DFT results

* C15 TaCo2 (Fd-3m, No. 227), dilute Mn dopant: r2SCAN meta-GGA (remark: it replaces Ta; with a chemical potential of -0.41 eV for the replaced atom) enthalpy of solution from the pure element -0.64 eV
* AgSiTeO6(110) surface (C2/c, No. 15), outermost layer Si, subsurface 2 O (out of TeO2), O, O, Te (out of TeO2) and Ag2O4, from the bulk band edges: r2SCAN meta-GGA E_vac − E_VBM 6.3 eV
* La2Cu2O5(001) surface (C2/c, No. 15), outermost layer Cu, subsurface CuO2, from the bulk band edges: r2SCAN meta-GGA E_vac − E_VBM 5.2 eV
* Rb4Zr6CCl18(110) surface (C2/m, No. 12), outermost layer Rb, subsurface Cl and Cl: r²SCAN+rVV10 surface energy 0.2 J m⁻²
* KLaTe2 (R-3m, No. 166), neodymium dopant on a lanthanum site (NdLa), in the growth environment that most promotes this defect: r²SCAN+rVV10 with HSE06 band edges formation energy E_f of the defect with charge +2 for a Fermi level at the top of the valence band 0.71 eV, formation energy E_f of the defect with charge 0 for a Fermi level at the top of the valence band 0.04 eV
* CoSF(001) surface (P2/m, No. 10), outermost layer a half-occupied layer of F, subsurface a half-occupied layer of Co, a half-occupied layer of F and S, from the bulk band edges: r2SCAN meta-GGA electron affinity 5.0 eV
* rock-salt ThSb(110) surface, outermost layer ThSb, subsurface ThSb: r²SCAN+rVV10 outward displacement of the outermost Th atoms relative to the slab centre -0.26 angstrom, outward displacement of the outermost Sb atoms relative to the slab centre 0.14 angstrom
* Ta2V0.917Mg0.083O6 (P42/mnm), random alloy: HSE06 hybrid DFT theoretical bandgap energy 1.6 eV
* Ca4V2O9(0001) surface (P-3c1, No. 165), outermost layer Ca, subsurface 3 O: r2SCAN meta-GGA outward displacement of the outermost Ca atoms relative to the slab centre -0.39 angstrom
* ST12 Ge(100) surface, outermost layer Ge, subsurface Ge, Ge and Ge: r2SCAN meta-GGA outward displacement of the outermost Ge atoms relative to the slab centre 0.49 angstrom
* CrF4 (C2/c), (110) surface, ending in F over F, F, F, F and F, from the bulk band edges: HSE06 hybrid DFT electron affinity 7.6 eV
* CaMoF6 (R-3), (01-12) surface, ending in F over 2 F, from the bulk band edges: r²SCAN+U electron affinity 5.4 eV
* La2ScAlS6(10-1) surface (P2_1/c, No. 14), outermost layer S, subsurface S and S, from the bulk band edges: r2SCAN meta-GGA E_vac − E_VBM 5.9 eV
* CrV2S4 (C2/m), neutral Cr vacancy, Cr-rich: r2SCAN meta-GGA defect formation energy 2.2 eV
* RhGe2Te2Se2 (C2/m, No. 12): r²SCAN+rVV10 exfoliation energy 30.0 meV/Å^2, E_exfoliation 93 meV/atom, monolayer density of states at the Fermi level 0.55 per eV per atom, monolayer WF 5.65 eV, layer thickness between outermost atomic planes 6.43 angstrom
* Na2Mg2NiH6(100) surface (Pnma, No. 62), outermost layer 2 H, subsurface Na, from the bulk band edges: r2SCAN meta-GGA electron affinity 1.4 eV
* AgPb4O4Cl(110) surface (P4/n, No. 85), outermost layer Pb, subsurface O, from the bulk band edges: HSE06 hybrid DFT electron affinity 2.1 eV
* SrCuSeF (P4/nmm, No. 129), fluorine on the selenium site (FSe), in the growth environment that most promotes this defect: r²SCAN with HSE06 band edges formation energy E_f of the defect with charge +1 for a Fermi level at the top of the valence band 1.38 eV, formation energy E_f of the defect with charge -1 for a Fermi level at the top of the valence band 3.48 eV
* tetragonal Mn2Sb, neutral antimony-site vacancy (VSb), at the Sb-rich extreme: r2SCAN meta-GGA (remark: ends as Mn on Sb's site beside a vacancy of Mn) defect formation energy without geometry optimisation 2.93 eV, net magnetic moment change Δμ -2.8 μB
* La4Ir2Te (R-3m, No. 166): r²SCAN+rVV10 theoretical Eg (with SOC) 0.00 eV
* diamond (C), substitutional selenium (SeC): HSE06 hybrid DFT E(1+/2+) - E_VBM 2.90 eV, E_CBM - E(1+/2+) 2.40 eV, E(0/1+) - E_VBM 3.90 eV, E_CBM - E(0/1+) 1.40 eV, E(1-/0) - E_VBM 5.16 eV, E_CBM - E(1-/0) 0.14 eV
* CaLa5Te6(001) surface (C2/m, No. 12), outermost layer a half-occupied layer of CaLa2, subsurface 3 Te: r²SCAN+rVV10 work function φ 2.5 eV
* tetragonal Fe3B(101) surface (I-4, No. 82), outermost layer a half-occupied layer of Fe, subsurface FeB and, on the other side, outermost layer a half-occupied layer of Fe, subsurface B: r2SCAN meta-GGA average surface energy 2.67 J m⁻², mean surface stress (fxx + fyy)/2 (tension positive) 2.1 N/m
* LaTmO3 (Pnma, No. 62), zirconium dopant on a lanthanum site (ZrLa), in the growth environment that most promotes this defect: r²SCAN with HSE06 band edges formation energy E_f of the defect with charge +1 for a Fermi level at the top of the valence band -2.82 eV, formation energy E_f of the defect with charge 0 for a Fermi level at the top of the valence band 2.12 eV, formation energy E_f of the defect with charge -2 for a Fermi level at the top of the valence band 12.61 eV, formation energy E_f of the defect with charge -3 for a Fermi level at the top of the valence band 18.34 eV